First-principles data

Calculations on an H atom (neighbours Zn at 1.66 Å (which has 3 O), Zn at 1.75 Å (3 O); nearest O at 2.79 and 2.95 Å) at interstitial H (charge -1; as H on metal; nearest metals Zn at 1.7 Å, Zn at 1.8 Å, Ga at 3.3 Å, In at 3.5 Å and In at 3.6 Å) in amorphous InGaZnO4 with a low mass density of 5.24 g cm⁻³ with HSE06 on r2SCAN geometries (remark: such values missed their lab check, which had only other elements; a learned potential made the glass; usually not the lowest form at this charge; includes a lasting rearrangement of the glass) yield a NQCC C_Q for ²H of 0.084 MHz and an EFG asymmetry parameter η of 0.01.